Simulation summary

Within LDA, a sheet of SnPbSSe (+1.5% biaxial strain in its plane) is found to have a ⟨d$_{NN}$⟩ of 2.635 Å, a vertical distance between the top and bottom atoms of 2.723 Å, a min. Sn–1NN distance of 2.547 Å and a first-shell Sn bond distance (max.) of 2.547 Å.
HfWO5 (Pc) (+3% shear strain between [010] and [100]) was studied in GGA-PBE, where its ⟨d$_{NN}$⟩ equals 1.891 Å, its min. W–1NN distance equals 1.790 Å and its first-shell W bond distance (max.) equals 2.109 Å.
Within GGA-PBEsol, Ag6Al5GaO12 (P-31m) (on the lattice of Ag6Al5InO12) is found to have a ⟨d$_{NN}$⟩ of 1.984 Å and an average distance from the Ga site to its 6 nearest neighbors of 2.007 Å.
Within r²SCAN, Hg6SSe3Te2 (P3m1) (on the lattice of Cd6SSe3Te2) is found to have a ⟨d$_{NN}$⟩ of 2.665 Å and an average distance from the Hg site to its 4 nearest neighbors of 2.704 Å.
TaHf2C3 (Immm) (on the lattice of TaTi2C3) was studied in GGA-PBE, where its ⟨d$_{NN}$⟩ equals 2.181 Å and its average distance from the Hf site to its 6 nearest neighbors equals 2.202 Å.
Within GGA-PBE, HfTaC$_{2}$ (P-6m2) (in the TaNbC$_{2}$ lattice) is found to have a ⟨d$_{NN}$⟩ of 2.143 Å and an average distance from the Hf site to its 5 nearest neighbors of 2.171 Å.
Ge2V2Te5 (P-3m1) (on the lattice of Ge2Sb2Te5) was studied in rev-vdW-DF2, where its ⟨d$_{NN}$⟩ equals 2.883 Å and its average distance from the V site to its 6 nearest neighbors equals 2.864 Å.
Within GGA-PBEsol, AlMo$_{2}$Ru (Fm-3m) (in the RuCo$_{2}$Al lattice) is found to have a ⟨d$_{NN}$⟩ of 2.500 Å and an average distance from the Mo site to its 8 nearest neighbors of 2.500 Å.